Computed values

HSE06 predicts that tetragonal Al (I4/mmm, tetragonal) has a DOS within ~0.4 eV of EF of 0.345 states/eV per atom.

PBEsol gives a carbon-on-sulfur substitution in hexagonal Zr₃N₂S (P6₃/mmc, hexagonal) (on 1 of 6 sublattice sites) a DOS within ~0.4 eV of EF of 0.352 states/eV per atom.

r2SCAN+D3(BJ) gives a neutral Y interstitial in YZnGa5 (P4/mmm) (28-atom cell) a DOS within ~0.4 eV of EF of 0.311 states/eV per atom.

PBEsol predicts that Y6Au4AlGa (I4/mmm) has a DOS within ~0.4 eV of EF of 0.648 states/eV per atom, a polycrystalline shear modulus in the Voigt-Reuss-Hill approximation of 35.18 GPa, a Young's modulus E in the Hill approximation of 92.78 GPa, a Γ-point frequency of the computational cell's topmost phonon branch of 257.7 cm^-1, a mixing energy relative to Y₃Au₂Al and Y₃Au₂Ga in the P4/mmm structure of 2.940 meV/atom and a VRH Poisson's ratio of 0.319.

HISS predicts that tetragonal La₂Rh₃AuSb₄ (P4̄m2, tetragonal) has a DOS within ~0.4 eV of EF of 0.316 states/eV per atom.

PBEsol gives a neutral vanadium vacancy (site 2 of 2) in monoclinic V₃MnO₈ (C2, monoclinic) (24-atom supercell) (remark: not the ground state) a DOS within ~0.4 eV of EF of 0.474 states/eV per atom, a degree of spin polarisation around EF of 25.87 %, a total magnetic moment per cell of 5.875 Bohr magnetons and a largest on-site spin moment of 1.822 Bohr magnetons.

OFR2 gives monoclinic GaAlNAs (Cm, monoclinic) a DOS within ~0.4 eV of EF of 0.060 states/eV per atom.

LDA gives neutral antisite zinc on the titanium sublattice (14-fold site) in orthorhombic Ti₄ZnN₂ (Cmcm, orthorhombic) (42-atom supercell) a DOS within ~0.4 eV of EF of 0.498 states/eV per atom.